DFT results

Calculations on the reaction Hf(NMe2)4 → Hf(NMe2)3* + NMe2* (Hf(NMe2)4 = tetrakis(dimethylamido)hafnium) at a full inhibitor layer of methanesulfonic acid (bound by MeSO3H → CH3SO3* + ½ H2; 6.1 per nm²) on clean W(110) (1.48 nm² cell, gas at 10 Pa) with transition-state theory on optB88-vdW//r²SCAN+rVV10 (remark: not checked against measurements; an inhibitor lifts off the surface, over an unknown barrier; from a constrained structure, not a true saddle; includes a rearrangement of the surface; the final products' energy is unknown; the inhibitors move aside, over an unknown barrier; with estimated vibrations) yield a log10(net TOF / s⁻¹) at 150 °C, without competing reactions of -43.5, a log10(net TOF / s⁻¹) at 250 °C, without competing reactions of -36.5 and a log10(net TOF / s⁻¹) at 350 °C, without competing reactions of -31.8.
With transition-state theory on r²SCAN+rVV10, we obtain for the reaction RuO4 → RuO3* + O* at a full inhibitor layer of 1-hexyne (bound by BuCCH → C6H9* + ½ H2; 6.1 per nm²), less one molecule per cell, on clean Cu(111) (1.48 nm² cell, gas at 10 Pa) (remark: not checked against measurements; from a constrained structure, not a true saddle; the product can fall back, so it assumes a further step that takes 1 s; with estimated vibrations) a log10(net TOF / s⁻¹) at 150 °C, without competing reactions of -3.6, a log10(net TOF / s⁻¹) at 250 °C, without competing reactions of -2.8 and a log10(net TOF / s⁻¹) at 350 °C, without competing reactions of -2.2.
Calculations on the reaction O-H* + Hf(NMe2)4 → O-Hf(NMe2)3* + HNMe2 (Hf(NMe2)4 = tetrakis(dimethylamido)hafnium) at a full inhibitor layer of benzotriazole (bound by benzotriazole + OH* → C6H4N3* + H2O; 2.1 per nm²), less one molecule per cell, on amorphous SiO₂ with 4.1 OH per 100 Å² of surface (1.45 nm² cell, gas at 10 Pa) with transition-state theory on r²SCAN+rVV10 (remark: not checked against measurements; one patch of a glass that a learned potential made; the reference layer relaxed to a lower form; the slab has a lower form; with estimated vibrations) yield a log10(net TOF / s⁻¹) at 150 °C, without competing reactions of 2.1, a log10(net TOF / s⁻¹) at 250 °C, without competing reactions of 1.0 and a log10(net TOF / s⁻¹) at 350 °C, without competing reactions of 0.2.
With transition-state theory on rev-vdW-DF2//r²SCAN+rVV10, we obtain for the reaction Ta(NMe2)5 → C10H29N5Ta* + H* (by C-H scission; Ta(NMe2)5 = pentakis(dimethylamido)tantalum) at a full inhibitor layer of acetic acid (bound by AcOH → C2H3O2* + ½ H2; 7.6 per nm²), less one molecule per cell, on clean Ru(0001) (1.57 nm² cell, gas at 10 Pa) (remark: not checked against measurements; a product has no bond to the surface, and might desorb; assumes that the H is carried off; with estimated vibrations) a log10(net TOF / s⁻¹) at 150 °C, without competing reactions of -24.3, a log10(net TOF / s⁻¹) at 250 °C, without competing reactions of -20.9 and a log10(net TOF / s⁻¹) at 350 °C, without competing reactions of -18.5.
Calculations on the reaction Ru(tmm)(CO)3 → Ru(tmm)(CO)2* + CO (Ru(tmm)(CO)3 = tricarbonyl(trimethylenemethane)ruthenium) at a full inhibitor layer of benzenethiol (bound by PhSH + NH2* → C6H5S* + NH3; 3.4 per nm²) on amorphous Si3N4 with 4.3 NH2 and 4.3 NH per nm² (1.16 nm² cell, gas at 10 Pa) with transition-state theory on HSE06-D3(BJ)//r²SCAN+rVV10 (remark: not checked against measurements; a higher saddle may lie on the way; from a constrained structure, not a true saddle; its edge-sharing tetrahedra may be unusually reactive; one patch of a glass that a learned potential made; the slab has a lower form; with estimated vibrations) yield a log10(net TOF / s⁻¹) at 150 °C, without competing reactions of -31.9, a log10(net TOF / s⁻¹) at 250 °C, without competing reactions of -25.9 and a log10(net TOF / s⁻¹) at 350 °C, without competing reactions of -21.7.
With transition-state theory on rev-vdW-DF2//r²SCAN+rVV10, we obtain for the reaction O-H* + MoCl5 → O-MoCl4* + HCl at a full inhibitor layer of (dimethylamino)trimethylsilane (bound by SiMe3(NMe2) + H* → SiC3H9* + C2H7N; 2.5 per nm²) on amorphous HfO₂ with 6.7 OH per 100 Å² of surface (1.19 nm² cell, gas at 10 Pa) (remark: not checked against measurements; a product has no bond to the surface, and might desorb; a surface atom is drawn up, over an unknown barrier; from a constrained structure, not a true saddle; one patch of a glass that a learned potential made; the separated products may be too high; with estimated vibrations) a log10(net TOF / s⁻¹) at 250 °C, without competing reactions of -3.4, a log10(net TOF / s⁻¹) at 400 °C, without competing reactions of -3.1 and a log10(net TOF / s⁻¹) at 550 °C, without competing reactions of -2.9.
With transition-state theory on optB88-vdW//r²SCAN+rVV10, we obtain for the reaction O-H* + MoCl5 → O-MoCl4* + HCl at a full inhibitor layer of benzotriazole (bound by benzotriazole + OH* → C6H4N3* + H2O; 3.6 per nm²) on amorphous Al₂O₃ with 7.2 OH per 100 Å² of surface (1.11 nm² cell, gas at 10 Pa) (remark: not checked against measurements; a structure isn't fully relaxed; from a constrained structure, not a true saddle; one patch of a glass that a learned potential made; the final products' energy is unknown; the slab has a lower form; with estimated vibrations) a log10(net TOF / s⁻¹) at 250 °C, without competing reactions of -33.5, a log10(net TOF / s⁻¹) at 400 °C, without competing reactions of -26.6 and a log10(net TOF / s⁻¹) at 550 °C, without competing reactions of -22.1.
With transition-state theory on optB88-vdW//r²SCAN+rVV10, we obtain for the reaction HfCl4 → HfCl3* + Cl* at a full inhibitor layer of acetylacetone (enol) (bound by Hacac → C5H7O2* + H*; 2.6 per nm²) on bare C54-TiSi2(001) (1.57 nm² cell, gas at 10 Pa) (remark: not checked against measurements; an unconfirmed saddle; other bonds change too; the inhibitors move aside, over an unknown barrier; the product can fall back, so it assumes a further step that takes 1 s; the slab has a lower form; with estimated vibrations) a log10(net TOF / s⁻¹) at 150 °C, without competing reactions of -17.4, a log10(net TOF / s⁻¹) at 250 °C, without competing reactions of -16.7 and a log10(net TOF / s⁻¹) at 350 °C, without competing reactions of -16.2.